DFT results

Task: estimate the r2SCAN+rVV10 result for a surface Hf atom (bonded to 6 O, and to O of the adsorbate; 1.6 Å below the adsorbate-free surface's top heavy atom) beside intact adsorbed acetic acid on aminated monoclinic HfO2(001), with 3.8 bridging NH2 and 3.8 bridging OH per nm² (coverage 0.95 per nm²) (remark: the surface is metastable, as it has a lower form; at best metastable, as a reacted form is lower; a bond of the surface opens).
Answer: Hf-O bond length (min) 2.03 Å, d_max(Hf–O) 2.23 Å and d(Hf–O_ads) 2.14 Å